compound & symmetry & theory & remark & ΔH$_{f}$ [eV/atom] \\
\hline
Co7Ir & I4/mmm & r2SCAN meta-GGA & doubtful: it includes the strain energy of another functional's geometry & 0.01 \\